First-principles data

HfMoSi2C4 (P3m1) / r2SCAN / density of states within about 0.4 eV of the Fermi level: 0.243 states/eV per atom
ordered Sc0.5In0.5N(10-10) surface (R-3m, No. 166), 5.6-Å-thick slab / PBEsol / mean distance to the nearest neighbour: 2.083 Å / distance between the film's outermost nuclei: 4.411 Å / shortest distance between two atoms: 1.994 Å
ordered Mg0.25Zn0.75O (P3m1, No. 156), V_O× center (site 4 of 4), 32 atoms/cell / LDA / mean outward shift of the defect site's first shell of neighbours: -0.188 Å / largest shift of a host atom: 0.300 Å
Co8Sn4Ti3V (Pm-3m, No. 221) / MACE-MPA-0 (machine-learned potential) / formation energy: -0.29 eV/atom
rutile O2Ti (P4_2/mnm, No. 136) / PBE (remark: doubtful: it includes the strain energy of another functional's geometry) / formation energy: -2.99 eV/atom [lab value: formation enthalpy -944.75 kJ/mol, or -3.2639 eV/atom (rutile, 298.15 K, oxygen combustion calorimetry)]
rock-salt AlAs / PBEsol / bulk modulus: 89 GPa [lab value: AlAs (zincblende, F-43m): bulk modulus 74 GPa]
ordered HfTe1.5S1.5, I_S center (next to 2 Hf and 1 Te) in a sheet, 1-in-12 replacement / r2SCAN / density of states within about 0.4 eV of the Fermi level: 0.168 states/eV per atom
ordered Al0.5Ga0.5N(11-20) surface (P3m1, No. 156), 6.3-Å-thick slab / PBE0@PBE / electron affinity: 2.85 eV
HfSe2Te2Ti (P2/m, No. 10) / PBE+D3(BJ) (remark: doubtful: the k-mesh, or the interpolation on it, may be too coarse) / density of states within about 0.2 eV of the Fermi level: 0.328 states/eV per atom
GeO7Sc2Si (Cm, No. 8) / SevenNet-0+D3(BJ) (machine-learned potential) / shear modulus (Hill average): 56.34 GPa / Young's modulus (Hill average): 149.1 GPa / highest zone-centre vibration of the computed cell: 1055 cm⁻¹ / Poisson's ratio (Hill average): 0.323 / longitudinal speed of sound in a polycrystal: 7.553 km/s / transverse speed of sound in a polycrystal: 3.864 km/s
CSi7 (P-43m, No. 215) / PBE / density of states within about 0.4 eV of the Fermi level: 0.064 states/eV per atom
SnGeSe4 (C2/m), sheet, 1 layer / LDA / calculated band gap: 0.21 eV
cubic double perovskite Ba2O6TaY(110) surface, 8.9-Å-thick slab / r2SCAN / electron affinity: 2.79 eV
AsMn(100) surface (Pnma, No. 62), 5.4-Å-thick slab / PBE / magnetic moment: 1.42 μB/atom
AgAu2 (P-3m1, No. 164) / PBEsol / density of states within about 0.2 eV of the Fermi level: 0.272 states/eV per atom / mean Fermi velocity: 12.80 10⁵ m/s
ordered InSb0.5As0.5 (P-4m2, No. 115) / PBEsol / volume: 31.4 Å³/atom